Simulation summary

| compound | system | theory | remark | log k (base 10, k in s⁻¹) for the surface reaction from the adsorbed state at 250 °C |
|---|---|---|---|---|
| β-Si$_{3}$N$_{4}$(0001) with mixed OH/NH termination (6.0 and 6.0 groups per nm², respectively) | reaction O-[C3H9Si]* + Ru(EtCp)2 → O-Ru(EtCp)* + [C3H9Si]EtCp (Ru(EtCp)2 = bis(ethylcyclopentadienyl)ruthenium) at a full inhibitor layer of (dimethylamino)trimethylsilane (bound by SiMe3(NMe2) + H* → SiC3H9* + C2H7N; 2.0 per nm²), less one molecule per cell,, cell footprint 1.50 nm², gas pressure set to 10 Pa | transition-state theory on ωB97M-V//r²SCAN+rVV10 | not checked against measurements; from a constrained structure, not a true saddle; the slab has a lower form; with estimated vibrations | -44.1 |
| Si(100)-(2×1):H with one H per dimer atom | reaction Si-H* + TiBr4 → Si-TiBr3* + HBr, cell footprint 1.18 nm², gas pressure set to 10 Pa | transition-state theory on HSE06-D3(BJ)//r²SCAN+rVV10 | r2SCAN+rVV10 missed its lab check on sticking probabilities; with estimated vibrations | -1.6 |